Calculated properties

Q: What does r²SCAN give for Ga<sub>6</sub>HfMg (P4/mmm)?
A: The minimum magnesium–gallium bond distance d<sub>min</sub> is 2.86 Å, the Ga–Ga nearest-neighbor distance is 2.87 Å and the minimum hafnium–gallium bond distance d<sub>min</sub> is 2.89 Å.

Task: estimate the r2SCAN+rVV10 result for Cm6IrCl11 (C2/m).
Answer: Cm–Ir nearest-neighbor distance 2.54 Å and Cm–Cl nearest-neighbor distance 2.78 Å

Task: estimate the r²SCAN result for NbTiLaO<sub>6</sub> (P-31c).
Answer: minimum titanium–oxygen bond distance d<sub>min</sub> 1.96 Å, minimum niobium–oxygen bond distance d<sub>min</sub> 1.98 Å and minimum lanthanum–oxygen bond distance d<sub>min</sub> 2.46 Å

Task: estimate the r²SCAN result for RhMgCa (Pnma).
Answer: minimum magnesium–rhodium bond distance d<sub>min</sub> 2.69 Å and minimum calcium–rhodium bond distance d<sub>min</sub> 3.01 Å

Q: What does r²SCAN give for GaMoCo<sub>2</sub> (Fm-3m)?
A: The minimum cobalt–gallium bond distance d<sub>min</sub> is 2.54 Å and the minimum cobalt–molybdenum bond distance d<sub>min</sub> is 2.54 Å.

Task: estimate the r²SCAN result for Al<sub>3</sub>PtSr (I4mm).
Answer: minimum platinum–aluminum bond distance d<sub>min</sub> 2.51 Å and minimum strontium–aluminum bond distance d<sub>min</sub> 3.27 Å

Q: What does r²SCAN give for Ir<sub>6</sub>Co<sub>5</sub>Fe (P2/m)?
A: The minimum cobalt–iridium bond distance d<sub>min</sub> is 2.57 Å and the minimum iron–iridium bond distance d<sub>min</sub> is 2.59 Å.

Q: What does r2SCAN+rVV10 give for RaYAuSe3 (Cmcm)?
A: The minimum gold–selenium bond distance d<sub>min</sub> is 2.59 Å, the minimum yttrium–selenium bond distance d<sub>min</sub> is 2.88 Å and the minimum radium–selenium bond distance d<sub>min</sub> is 3.31 Å.

Task: estimate the r2SCAN+U result for the erbium manganese oxide ErMn2O5 (#55).
Answer: minimum manganese–oxygen bond distance d<sub>min</sub> 1.86 Å and minimum erbium–oxygen bond distance d<sub>min</sub> 2.30 Å

Task: estimate the r2SCAN+rVV10 result for TaLiNa<sub>2</sub>S<sub>4</sub> (P-42m).
Answer: minimum tantalum–sulfur bond distance d<sub>min</sub> 2.28 Å, minimum lithium–sulfur bond distance d<sub>min</sub> 2.48 Å and minimum sodium–sulfur bond distance d<sub>min</sub> 2.82 Å

Task: estimate the r2SCAN+rVV10 result for C7H10FO7PS (P-1).
Answer: minimum hydrogen–oxygen bond distance d<sub>min</sub> 0.99 Å, minimum carbon–hydrogen bond distance d<sub>min</sub> 1.08 Å, minimum carbon–fluorine bond distance d<sub>min</sub> 1.34 Å, C–C nearest-neighbor distance 1.38 Å, minimum oxygen–sulfur bond distance d<sub>min</sub> 1.46 Å and minimum phosphorus–oxygen bond distance d<sub>min</sub> 1.50 Å

Task: estimate the r²SCAN result for Li2AgVSe4 (I-4).
Answer: minimum vanadium–selenium bond distance d<sub>min</sub> 2.28 Å, minimum lithium–selenium bond distance d<sub>min</sub> 2.55 Å and minimum silver–selenium bond distance d<sub>min</sub> 2.63 Å